At the HSE06 (partly with r²SCAN force constants) + T-matrix and Boltzmann transport level, substitutional Er on the Si site in 4H-SiC in No. 186 (4H, Si(k) site, q = -1, defect concentration 1×10²⁰ cm⁻³, free-carrier scattering neglected) (remark: the same calculation in r2SCAN missed its lab check on dopants that give free carriers; the defect's scattering is probably a little low; from a small supercell, whose images affect the defect strongly) shows a ⟨τph-def⁻¹⟩ at 2 THz (IFC perturbation only) of 0.46 ns⁻¹, a ⟨τph-def⁻¹⟩ at 3 THz (IFC perturbation only) of 3.0 ns⁻¹, a ⟨τph-def⁻¹⟩ at 4 THz (IFC perturbation only) of 15 ns⁻¹, a ⟨τph-def⁻¹⟩ at 6 THz (IFC perturbation only) of 330 ns⁻¹, a ⟨τph-def⁻¹⟩ at 8 THz (IFC perturbation only) of 120 ns⁻¹ and a ⟨τph-def⁻¹⟩ at 12 THz (IFC perturbation only) of 51 ns⁻¹.

At the r²SCAN+rVV10 level, Ta(NMe2)5 adsorbed on W(110), with half a layer of O in threefold hollows (2×1) (adsorbed as the whole molecule, 0.88 per square nanometre) shows a substrate deformation energy E_def,sub of 0.05 eV, an energy cost of distorting the adsorbate from its free geometry to its adsorbed geometry of 0.23 eV, an interaction energy of adsorbate and substrate frozen in their adsorbed geometries of -1.61 eV and a nonlocal dispersion contribution to the adsorption energy of -1.06 eV.

According to r²SCAN ΔSCF on r²SCAN+rVV10 geometries, an O atom (bonded to C) of intact adsorbed CO on amorphous Al2O3 with 7.2 F per nm² (coverage 0.90 per nm²) (remark: not checked against measurements; one small patch, and a learned potential made the glass; the surface is metastable, as it has a lower form; less sure, as electrons probably drifted into a level that the hole pulls down) has an EB(O 1s) − EB(O 1s, O bonded to C in CO gas) of 0.14 eV and a final-state effect on the O 1s core-electron binding energy shift from O bonded to C in gaseous CO of -2.15 eV.

At the r²SCAN on r²SCAN+rVV10 geometries level, reacted Sn(iPr)(NMe2)3 (turned into C9H27N3Sn (with H2 from the slab, on O)) on α-cristobalite SiO2(101) surface with 4.9 single silanol groups per nm² (at a coverage of 0.61/nm²) (remark: other products may be lower) shows a vacuum-level shift upon adsorption (vs. the adsorbate-free surface) of -1.31 eV.

At the HSE06 level, interstitial Ir in diamond cubic Si in Fd-3m (charge 0, spin 1/2, about Cs symmetry, nucleus: Si with 4 Si at 2.33 to 2.53 Å and 1 Ir at 2.38 Å, 4.69 Å from the atom with the most spin) (remark: the isotropic part lacks core polarization) shows a ²⁹Si a_iso of -14.0 MHz and an axial component b of the ²⁹Si hyperfine tensor (A∥ = a + 2b) of -16.6 MHz.

At the binary-encounter-Bethe (BEB) theory on Hartree-Fock orbitals with an ωB97M-V threshold level, gaseous Mo(PF3)3 (name: tris(trifluorophosphine)molybdenum) (remark: not checked against measurements; Hartree-Fock's electronic state may differ from DFT's) shows a peak electron-impact total ionization cross section (TICS) of 20.3 Å² and an electron energy at the ionization cross section maximum of 103 eV.

At the HSE06 level, an adatom of H on free-standing monolayer 1T-SnS2 (remark: such values missed their lab check) shows a donor level (+/0) above Ev of 1.95 eV, a donor level (+/0) below Ec of 0.58 eV, a CTL (+1/0) w.r.t. vacuum of -5.50 eV, an acceptor level (0/-) above Ev of 2.42 eV, an acceptor level (0/-) below Ec of 0.11 eV and a CTL (0/-1) w.r.t. vacuum of -5.03 eV.

At the r2SCAN level, the C–F complex (C_{O}–F_{O}) in c-In2O3 (charge state +1) (remark: such values missed their lab check, which had only other elements) shows an In 3d EB(defective) − EB(pristine) in the initial-state picture for an atom 1.8 Å from the defect centre of 0.33 eV, an In 3d EB(defective) − EB(pristine) in the initial-state picture for an atom 1.9 Å from the defect centre of 0.18 eV, an In 3d EB(defective) − EB(pristine) in the initial-state picture for an atom 2.5 Å from the defect centre of 0.42 eV, an In 3d EB(defective) − EB(pristine) in the initial-state picture for an atom 3.4 Å from the defect centre of 0.47 eV, an initial-state In 3d core-level binding-energy shift relative to the perfect crystal (single atom 3.6 Å from the defect center, lower value of the 2 inequivalent sites at that distance) of 0.21 eV and an In 3d BE(defective) − BE(pristine), initial state only, single atom, higher-valued of 2 kinds of site at 3.6 Å from the defect centre of 0.59 eV.

At the LAK on r²SCAN geometries level, an In atom (bonded to 6 O; to 5 O without the defect; 3.75 Å from the defect) at an O vacancy (charge +2; the missing O was bonded to 1 In, 1 Ga and 1 Zn; nearest metals Ga at 2.2 Å, In at 2.3 Å, Zn at 2.3 Å, Zn at 2.7 Å and Zn at 3.2 Å) in amorphous phase of InGaZnO4 (3 K/ps quench) (remark: such values missed their lab check, which had only other elements; a learned potential made the glass) shows a quadrupole coupling constant C_Q of ¹¹⁵In of 277 MHz.

According to LDA on r²SCAN+rVV10 geometries, a free-standing (-111) film of 2 cation layers cut from monoclinic (P21/c) ZrO2 (with 4 H2O taken up on each face per 44 Å² cell) (remark: not checked against measurements) has an E − E_ref (ref.: bulk monoclinic P21/c with isolated H2O at 0 K) of -551.8 meV per cation.

According to ωB97M-V//ωB97X-D3(BJ), formation of the F⁺ fragment ion from gaseous MoF3(NH2)⁺ by neutral loss of MoF2(NH2) (remark: not checked against measurements) has a dissociation energy at 0 K of 13.77 eV.

According to HSE06, substitutional Er on the Ti site in rutile TiO2 in No. 136 (remark: the host's gap is unsure; not checked against measurements; 4f levels left out) has a transition level (+/-) above Ev of 0.64 eV and a transition level (+/-) below Ec of 2.77 eV.

According to harmonic transition-state theory on r²SCAN+rVV10//rev-vdW-DF2, the reaction CHCCHCHCCH* + O* → CHCCHCHCC* + OH* on Mo(111) (remark: the same calculation in rev-vdW-DF2 missed its lab check on barriers) has a log10 of the forward rate constant in s⁻¹ at 200 °C, per site at unit coverages of 0.2, a log10 of the forward rate constant in s⁻¹ at 300 °C, per site at unit coverages of 2.4, a log10 of the forward rate constant in s⁻¹ at 400 °C, per site at unit coverages of 4.0 and a 300 °C reverse rate constant per site at unit coverages, log10(k/s⁻¹) of 5.0.

At the r²SCAN+rVV10//rev-vdW-DF2 level, dissociation of adsorbed CH3Br into CH3* and Br* on Si-terminated t-WSi2(112) (tetragonal) (remark: not checked against measurements) shows a reaction energy with each species adsorbed separately of -2.60 eV.

At the HSE06 level, an interstitial Ni atom in 2H-MoS2 shows a Ni–S nearest-neighbour bond length for charge +1 of 2.15 angstrom.

According to r²SCAN+rVV10, the reaction O-H* + Ru(EtCp)2 → O-Ru(EtCp)* + EtCpH (Ru(EtCp)2 = bis(ethylcyclopentadienyl)ruthenium) at a full inhibitor layer of acetylacetone (enol) (bound by Hacac + OH* → C5H7O2* + H2O; 3.3 per nm²) on a-HfO2 with an OH site density of 6.7 sites/nm² (surface cell area 1.19 nm²) (remark: not checked against measurements; a higher saddle may lie on the way; a surface atom is drawn up, over an unknown barrier; an unconfirmed saddle; crowded by its periodic images; one patch of a glass that a learned potential made) has a transition-state energy relative to the adsorbed state of 4.51 eV.